Simulation summary

Formula	System	Method	Remark	Electronic reaction energy [eV]	Reaction free energy with each gas at 1 bar (200 °C) [eV]	Reaction free energy with each gas at 1 bar (300 °C) [eV]	Reaction free energy with each gas at 1 bar (400 °C) [eV]
the reaction 5/2 Zn(C2H5)2(g) + RuF5(g) → Ru(s) + 5/2 ZnF2(g) + 5/2 C2H4(g) + 5/2 C2H6(g)	-	rev-vdW-DF2	this method missed its lab check, putting depositions too far uphill	-5.04	-7.49	-7.97	-8.43
the reaction Zn(C2H5)2(g) + MoO2Br2(g) → Mo(s) + ZnBr2(g) + C2H6(g) + 2 CO(g) + 2 H2(g)	-	RPBE//rev-vdW-DF2	this method missed its lab check, putting depositions too far uphill	1.97	-0.91	-1.41	-1.92
reaction 1/2 [RhCl(CO)2]2(g) + 1/2 HCOOH(g) → Rh(s) + 1/2 CO2(g) + 2 CO(g) + HCl(g)	-	r2SCAN+rVV10//rev-vdW-DF2	this method missed its lab check, putting depositions too far uphill	1.78	-0.04	-0.37	-0.71
reaction 26 NiSi(s) + Ni(dmap)2(g) → 27/2 Ni2Si(s) + 1/2 Si3N4(s) + SiO2(s) + 10 SiC(s) + 12 H2(g)	dmap: 1-dimethylamino-2-propoxide	RPBE//rev-vdW-DF2	this method missed its lab check, putting depositions too far uphill	-4.51	-13.05	-14.31	-15.55
reaction Ni(iPr-dad)2(g) + 2 SiH2I2(g) → NiSi2(s) + 2 CH3C(CH2)NH2(g) + 2 CH2CNH(g) + 3 C2H4(g) + 4 HI(g)	iPr-dad: 1,4-diisopropyl-1,4-diazabutadiene	RPBE//rev-vdW-DF2	this method missed its lab check, putting depositions too far uphill	5.42	-1.57	-2.88	-4.18
the reaction CoH(PF3)4(g) + AlH(CH3)2(g) → CoAl(s) + 4 PF3(g) + 2 CH4(g)	-	rev-vdW-DF2	this method missed its lab check, putting depositions too far uphill	-0.91	-3.58	-4.12	-4.64
reaction Pt(CH3)3Cp(g) + 5/2 SiH2Cl2(g) → PtSi(s) + CpH(g) + 3/2 SiCl2(g) + 3/2 C2H4(g) + 5/2 H2(g) + 2 HCl(g)	-	r2SCAN+rVV10//rev-vdW-DF2	this method missed its lab check, putting depositions too far uphill	3.16	-0.34	-0.98	-1.61
the reaction Ir(acac)3(g) + 15/2 H2(g) → Ir(s) + 6 CO(g) + 9 CH4(g)	acac: acetylacetonate	rev-vdW-DF2	this method missed its lab check, putting depositions too far uphill	-0.77	-5.93	-7.07	-8.17
reaction 2 Ni(PF3)4(g) + SiH3N(CH3)2(g) → Ni2Si(s) + 8 PF3(g) + CH3NCH2(g) + 2 H2(g)	-	RPBE//rev-vdW-DF2	this method missed its lab check, putting depositions too far uphill	2.54	-3.86	-5.03	-6.19
reaction IrH(PF3)4(g) + 5/2 [AlCl3]2(g) + 13 H2(g) → IrAl(s) + 4 AlF3(g) + 15 HCl(g) + 4 PH3(g)	-	optB88-vdW//rev-vdW-DF2	this method missed its lab check, putting depositions too far uphill	9.64	3.78	2.58	1.42
reaction NiCp(NO)(g) + AlI3(g) + 9/2 H2(g) → NiAl(s) + CpH(g) + NH3(g) + H2O(g) + 3 HI(g)	-	r2SCAN+rVV10//rev-vdW-DF2	this method missed its lab check, putting depositions too far uphill	-2.13	-1.64	-1.64	-1.62
reaction 6 Ir(s) + Si2H6(g) → 2 Ir3Si(s) + 3 H2(g)	-	optB88-vdW//rev-vdW-DF2	not checked against measurements	-3.03	-4.03	-4.21	-4.39
the reaction 5/2 [AlCl3]2(g) + TiF4(g) + 13/2 H2(g) → Al3Ti(s) + 2 AlClF2(g) + 13 HCl(g)	-	RPBE//rev-vdW-DF2	this method missed its lab check, putting depositions too far uphill	14.23	10.51	9.75	9.00
reaction Ru(Me-amd)2(CO)2(g) + 3 [AlH(CH3)2]2(g) → RuAl6(s) + 2 CH3CHNCH3(g) + CH2NH(g) + HCN(g) + 2 CO(g) + 3 H2(g) + 12 CH3(g)	Me-amd: N,N'-dimethylacetamidinate	RPBE//rev-vdW-DF2	this method missed its lab check, putting depositions too far uphill	22.89	10.00	7.66	5.34
reaction Ti(N(CH3)2)2Cl2(g) + 3 SiH2I2(g) → TiSi2(s) + 2 CH3NCH2(g) + SiCl2(g) + 4 H2(g) + 6 I(g)	-	r2SCAN+rVV10//rev-vdW-DF2	this method missed its lab check, putting depositions too far uphill	15.49	10.24	9.24	8.24
reaction 3 IrCp(CO)2(g) + 5 SiH3N(CH3)2(g) → Ir3Si5(s) + 4 CpH(g) + 5 HCN(g) + 6 CO(g) + 31/2 H2(g)	-	optB88-vdW//rev-vdW-DF2	this method missed its lab check, putting depositions too far uphill	11.74	-4.72	-7.56	-10.42
the reaction Co(CO)3(NO)(g) + 2/3 Si3H8(g) → CoSi2(s) + 3 CO(g) + 8/3 H2(g) + NO(g)	-	RPBE//rev-vdW-DF2	this method missed its lab check, putting depositions too far uphill	2.13	-1.01	-1.60	-2.19
reaction Ni(CH2CHCH2)Cp(g) + SiH3CH3(g) → NiSi(s) + 9/5 CpH(g) + 13/5 H2(g)	-	r2SCAN+rVV10//rev-vdW-DF2	this method missed its lab check, putting depositions too far uphill	-0.14	-1.67	-1.93	-2.20
reaction 2 RuCp2(g) + 3 SiH4(g) → Ru2Si3(s) + 10 C2H2(g) + 6 H2(g)	-	RPBE//rev-vdW-DF2	this method missed its lab check, putting depositions too far uphill	16.39	7.21	5.51	3.79
reaction ScCp2Cl(g) + 4 Al(CH3)3(g) + H2(g) → Al3Sc(s) + AlCl(g) + 2 CpH(g) + 12 CH3(g)	-	rev-vdW-DF2	this method missed its lab check, putting depositions too far uphill	24.30	17.55	16.34	15.15
reaction Rh(acac)(CO)2(g) + 1/2 [Al(N(CH3)2)3]2(g) → RhAl(s) + CH3CCC(CH3)O(g) + 1/2 HN(CH3)2(g) + 5/2 CH3NCH2(g) + 2 CO(g) + 1/2 H2(g) + H2O(g)	acac: acetylacetonate	rev-vdW-DF2	this method missed its lab check, putting depositions too far uphill	5.78	0.55	-0.43	-1.40
reaction Co(acac)3(g) + 3/2 SiH3Cl(g) → CoSi(s) + 9/4 CH3CHCHC(CH3)O(g) + 1/2 SiHCl3(g) + 15/4 CO(g) + 7/2 H2(g)	acac: acetylacetonate	RPBE//rev-vdW-DF2	this method missed its lab check, putting depositions too far uphill	3.31	-2.94	-4.08	-5.22
the reaction TaBr5(g) + 9 SiH3Cl(g) → TaSi2(s) + 5/2 SiBr2(g) + 9/2 SiCl2(g) + 27/2 H2(g)	-	optB88-vdW//rev-vdW-DF2	this method missed its lab check, putting depositions too far uphill	8.17	1.21	-0.08	-1.38